Formula, Symmetry, System, Theory, Remark, Result
otherwise H-covered Si(001)-2×1, -, "band of the antisymmetric Ge-H stretch of GeH3 bonded to Ge (2 modes per cell) at the reacting site before the step GeH3* → GeH* + H2(g) (at the two atoms of one dimer (Ge-GeH3 and Ge-H)), 2.4 nm² cell", rev-vdW-DF2, -, bond length averaged over the stretching bonds 1.541 Å
α-Al2O3, R-3c, "N on O's site next to N on O's site, charge +1, spin 1/2, about C1 symmetry, nucleus: N with 1 N at 1.42 Å and 3 Al at 1.86 to 2.01 Å, part of the defect, 1.42 Å from the atom with the most spin", r²SCAN on HSE06 geometries, in a test radical the isotropic part was over 25% off the all-electron value, a_iso(¹⁴N) 11.2 MHz; axial part b of the ¹⁴N hyperfine interaction (A∥ = a_iso + 2b) 14.0 MHz
t-phase HfO2 (P42/nmc) with 12.5% Gd (cation-site basis) and 3.12% compensating O vacancies (O-site basis), -, "ε_xx = ε_yy = -2% referred to the polar phase's (111) plane, this phase's own lowest-energy orientation, one SQS realization, Hf28Gd4O62", GGA-PBEsol, "not checked against measurements; the tetragonal cell is distorted, and is tetragonal only on average", shortest axis of the pseudocubic unit cell 5.097 Å; intermediate pseudo-cubic cell parameter 5.101 Å; longest pseudocubic lattice parameter 5.105 Å
"rupture of the Si–N linkage of the Si(NH2)2-NH moiety in a ring-shaped silicon nitride model cluster, Si(NH2)2NH(SiH2NH)2, by the OH⁻ ion in water", -, "3 additional explicit water molecules, 1 M etchant, associative pathway, not the lowest path found", PBE0-D3(BJ)/SMD//B3LYP-D4, this method missed its lab check; ωB97M-V's Si-N barriers are far below those from measured etch rates, "ΔG‡(25 °C, largest rise from reactants or any earlier minimum) 69.1 kJ/mol"
wurtzite GaN with B on 4.17% of the cation sites, -, "(0001) film at -3% biaxial strain, one quasi-random Ga46B2N48 cell, single domain", GGA-PBEsol, not checked against measurements, elastic modulus C11 405 GPa; elastic modulus C12 176 GPa; elastic modulus C13 109 GPa; elastic modulus C33 456 GPa; elastic modulus C44 89 GPa
homogeneous gas-phase protolytic reaction between RhF6 and N2H4 producing Rh(NH2NH)F5 and HF, -, -, PW6B95-D3(BJ)//ωB97X-D3(BJ), the same calculation in ωB97M-V missed its lab check on activation energies, enthalpy of activation at 298 K relative to the separated reactants on the quartet path -185.3 kJ/mol
gaseous AlCl(OEt), -, name: chloro(ethoxo)aluminium, r²SCAN-D4//ωB97X-D3(BJ), not checked against measurements, IE_v 8.61 eV; adiabatic IP 7.25 eV; EA_vert 1.26 eV; adiabatic electron affinity (AEA) 1.75 eV; VDE of the anion 2.25 eV
"SiF4 adsorbed on hydroxylated hexagonal La2O3(0001), with 10.0 OH per nm²", -, "coverage 0.83 per nm², intact", r²SCAN+rVV10, "one of several forms of this termination; the surface is metastable, as it has a lower form; a bond of the surface opens", "q_ads (Bader, net) -0.11 e; adsorption-induced vacuum level shift 1.18 eV"
amorphous 4:2:3 indium-gallium-zinc oxide, -, "In atom (neighbours O at 2.10, 2.18, 2.20, 2.24 and 2.27 Å; H at 1.87 Å; nearest metal In at 2.98 Å; 1.87 Å from the defect) at an O vacancy holding two H (charge 0; as two H on metals; the missing O was bonded to 3 In; nearest metals In at 1.9 Å, In at 2.2 Å, In at 2.3 Å, Zn at 2.9 Å and Zn at 3.2 Å)", r²SCAN, not checked against measurements; a learned potential made the glass; with the core hole its sign may differ, initial-state contribution to the In 1s binding energy shift from the average over In atoms in the defect-free film -0.10 eV; initial-state chemical shift of the In 1s XPS binding energy from the same atom's defect-free value 0.33 eV
phosphorus ad-atom on a free-standing single sheet of hexagonal BN, -, -, rev-vdW-DF2, not checked against measurements, formation energy when neutral (from black P) 3.49 eV
dissociation of IrO2 into IrO and O in the gas phase, -, -, PBE0-D3(BJ)//ωB97X-D3(BJ), "not checked against measurements; includes a large, rough spin-orbit shift; a ground state's spin is unsure", "bond strength (BDE, 0 K) 5.28 eV"
La3Ga, #221, geometry optimized at the r²SCAN level, PBEsol + Boltzmann transport with a constant mean free path, the same calculation in r2SCAN missed its lab check; the lattice has imaginary phonons at 295 K in one or more functionals, ordinary low-field Hall coefficient R_H at 295 K (negative for electrons) -1.17 ×10⁻¹⁰ m³/C
Co(0001) (clean surface), -, "H2 adsorbed, 0.84 nm² periodic slab model", r²SCAN+rVV10, -, "closest H···Co contact, H of the molecule to Co of the surface 1.62 Å; adsorption-induced strain of the molecule's most stretched H–H bond 18 %; net Bader charge of the adsorbed molecule -0.08 e"
amorphous Ga2O3, -, "Ga atom (bonded to 5 O at 1.82 to 2.13 Å), defect-free, quenched sample 3", LAK on r²SCAN geometries, such values missed their lab check; a learned potential made the glass, ⁷¹Ga C_Q -25.0 MHz
gaseous Si(OH)2(OEt), -, name: ethoxodihydroxosilicon, binary-encounter-Bethe (BEB) theory on Hartree-Fock orbitals with an ωB97M-V threshold, not checked against measurements, total electron-impact ionization cross section Q_ion(50 eV) 11.4 Å²; total electron-impact ionization cross section Q_ion(70 eV) 12.5 Å²; total electron-impact ionization cross section Q_ion(100 eV) 12.6 Å²; total electron-impact ionization cross section Q_ion(200 eV) 10.5 Å²; total electron-impact ionization cross section Q_ion(500 eV) 6.35 Å²; total electron-impact ionization cross section Q_ion(1000 eV) 3.90 Å²
Mo(110) (clean surface), -, "reaction Ru(tmm)(CO)3 → C7H5O3Ru* + H* (by C-H scission; Ru(tmm)(CO)3 = tricarbonyl(trimethylenemethane)ruthenium) at a full inhibitor layer of butanethiol (bound by BuSH → C4H9S* + ½ H2; 5.9 per nm²), 1.54 nm² periodic slab model", optB88-vdW//r²SCAN+rVV10, "not checked against measurements; from a constrained structure, not a true saddle; the inhibitors move aside, over an unknown barrier", "E_TS − E(separated reactants) 3.60 eV; barrier height measured from the adsorbed state 4.07 eV; change in transition-state energy on inhibition, inhibited minus uninhibited, most favourable site on each surface 7.88 eV"
amorphous SiO2 with 4.1 OH/nm², -, "reaction O-H* + MoO2Cl2 → O-MoO2Cl* + HCl at a full inhibitor layer of tris(dimethylamino)(methyl)silane (bound by SiMe(NMe2)3 + H* → SiC5H15N2* + C2H7N; 1.4 per nm²), less one molecule per cell,, in-plane cell area 1.45 nm², pressure of the gas 10 Pa", transition-state theory on HSE06-D3(BJ)//r²SCAN+rVV10, not checked against measurements; one patch of a glass that a learned potential made; the slab has a lower form; with estimated vibrations, "Arrhenius activation energy at 400 °C, relative to the adsorbed state 0.77 eV; log10(k/s⁻¹) from the adsorbed state at 400 °C 7.5; lg(k_rev/s⁻¹), T = 400 °C 8.7; −k_B d ln k_des/d(1/T) of the gaseous product at 400 °C 0.52 eV; 400 °C desorption rate constant of the gaseous product, as log10(k/s⁻¹) 12.1; log10 of the reactive sticking coefficient at 400 °C -3.6"
aluminum arsenide, -, "point defect Ru_Al, [defect] = 1×10²⁰ cm⁻³, q = +1, ignoring scattering from mobile carriers", r²SCAN + T-matrix and Boltzmann transport, this method missed its lab check on dopants that give free carriers, "κ_L (300 K, defect mass perturbation only) 46.7 W/m·K"
formation of HfCl(OH)3 and Zr(OH)4 from HCl and Zr(OH)3(OHf(OH)3) in an aqueous medium, -, "1 M in pure H2O, no dissociation, no explicit solvent waters", LC-ωPBE-D3(BJ)/SMD//B3LYP-D4, checked against only a few measurements, reaction Gibbs energy Δ_rG at 25 °C -37.2 kJ/mol
Ir(111) with a quarter monolayer of O adsorbed at fcc hollows in a (2×2) pattern, -, "Cl atom (in Cl4Ta; bonded to Ta) of reacted TaCl5 (split into Cl4Ta (on Ir and O) and Cl (on Ir)), coverage 0.98 × 10¹⁴ cm⁻²", PBEsol ΔSCF on r²SCAN+rVV10 geometries, "its lab check passed, but had no case like this; other products may be lower", "Cl 2p3/2 binding energy (referenced to the Fermi level, calibrated to one measured line) 198.04 eV"
gas-phase reaction SiCl3CH2CHCH2 → CH2CHCH2 + SiCl3, -, -, CCSD(T)//PBE0-D3(BJ), not checked against measurements; the program warned about an electronic state, Δ_rH(298 K) 326.9 kJ/mol
IGZO, #10, "(Hf_In + V_Ga) complex, Ga and Zn ordered in rows, charge -1, spin 1/2, on the In site with 6 O at a mean 2.19 Å, about C1 symmetry, nucleus: Zn with 4 O at 1.95 to 2.00 Å, 1.96 Å from the atom with the most spin, the higher in isotropic coupling's size of 2 such", r²SCAN on HSE06 geometries, -, local spin population from Voronoi analysis 0.017 electrons
amorphous In-Ga-Zn oxide (In:Ga:Zn = 2:1:1), -, "O atom (bonded to 2 In and 1 Ga; 3.19 Å from the defect) at an O vacancy (charge +2; the missing O was bonded to 2 In, 1 Ga and 1 Zn; nearest metals Zn at 2.2 Å, Ga at 2.4 Å, In at 2.4 Å, In at 2.6 Å and Zn at 3.5 Å)", LAK on r²SCAN geometries, such values missed their lab check; a learned potential made the glass, C_Q (e²qQ/h) of ¹⁷O 4.86 MHz
a-InZnO (In:Zn = 1:3), -, "O atom (bonded to 1 In and 3 Zn; 2.74 Å from the defect) at interstitial H (charge +1; as a hydroxyl; nearest metals Zn at 2.5 Å, Zn at 2.5 Å, Zn at 2.6 Å, Zn at 2.6 Å and Zn at 2.6 Å)", HSE06 on r²SCAN geometries, such values missed their lab check; a learned potential made the glass; includes a lasting rearrangement of the glass, C_Q (e²qQ/h) of ¹⁷O -3.10 MHz
gaseous MoCl(CO)5⁺, -, "triplet, cation of: pentacarbonylchloromolybdenum", ωB97X-D3(BJ), -, zero-point energy E_ZP 1.127 eV
aqueous half-reaction [Fe(NH2OH)(H2O)5]³⁺ + e⁻ ⇌ [Fe(NH2OH)(H2O)5]²⁺, -, "ligand, in any protonation state: hydroxylamine", ωB97M-V/SMD//B3LYP-D4 with 12 explicit outer waters, the method's mean absolute error on like measurements is 0.19 V, E° vs SHE 1.02 V
amorphous In-Ga oxide (In:Ga = 1:2), -, "In atom (neighbours O at 2.07, 2.14, 2.18, 2.20, 2.32 and 2.52 Å; nearest metal Ga at 3.00 Å; 4.19 Å from the defect) at an O vacancy (charge +1; the missing O was bonded to 1 In and 3 Ga; nearest metals In at 2.0 Å, Ga at 2.1 Å, Ga at 2.2 Å, Ga at 2.4 Å and Ga at 3.1 Å)", LAK on r²SCAN geometries, a learned potential made the glass; this form is never the stable one in HSE06, atomic s spin population ρ_s in the PAW sphere 0.003 electrons; l = 1 projected spin population in the atom's PAW augmentation sphere 0.002 electrons; atomic d spin population ρ_d within the PAW radius 0.001 electrons
BaAl2Ge2, Pnma, "r2SCAN structure, axes b < a < c", PBEsol + Boltzmann transport with a constant mean free path, not checked against measurements, "transverse Lorentz-force magnetoresistance Δρ/ρ (mean over three axes, B × MFP = 100 T nm) 3.4 %; transverse Lorentz-force magnetoresistance Δρ/ρ (mean over three axes, B × MFP = 1000 T nm) 160 %; longitudinal orbital MR (three-axis average, field × mean free path = 100 T nm) 1.1 %; longitudinal orbital MR (three-axis average, field × mean free path = 1000 T nm) 19 %"
zinc-blende GaP, F-43m, "interstitial P, charge -1, atom: Ga with 4 P at 2.25 to 2.38 Å, 2.2 Å from the defect", PBEsol ΔSCF on r²SCAN geometries, "such values missed their lab check, which had only other elements", Ga 2p core-level shift relative to the perfect crystal -0.60 eV
the gas-phase protolysis MoF6 + HCl → MoClF5 + HF, -, -, ωB97X-D3(BJ), -, new Mo–Cl bond length in the first product 2.24 Å; Mo–Cl Mayer bond order in the first product (new bond) 1.19; partial atomic charge (Hirshfeld) on Mo in product 1 1.06 e; r_H–F (new bond in product 2) 0.93 Å; Mayer bond order (MBO) of the newly formed H–F bond in the second product 0.97
hydrogen-free a-SiOC containing 9 at.% carbon (Si42C10O64 cell), -, "one H2 molecule, at one cell's limiting aperture, a ring window of 12 Si, 1 C and 11 O atoms, centered 2.84 Å from the closest atom of the undeformed glass, nearest contact H–O 2.49 Å", r²SCAN+rVV10, not checked against measurements; the glass is a bond-switching model, "overall permeation barrier along the optimal minimum-energy path (MEP) through the glass, referenced to the isolated gas species -0.06 eV; energy barrier for diffusion along the easiest path through the glass (highest point minus lowest-energy site) 0.07 eV; ΔE_ZPE for the barrier to permeation 0.06 eV"
transition state of the gas-phase ligand exchange Cu(acac)2 + AlH3 → CuH(acac) + AlH2(acac), -, "doublet path, step 1 of 2; acac: acetylacetonate", ωB97X-D3(BJ), -, magnitude of ν_imag 63 1/cm; length of the extra copper-aluminum bond connecting the two reaction partners 2.74 Å; order of the additional copper-aluminum bond between the two reacting species from Mayer analysis 0.16; sum of Hirshfeld charges on the atoms of the first reactant 0.27 e; α minus β electron population on the first reactant's atoms 0.98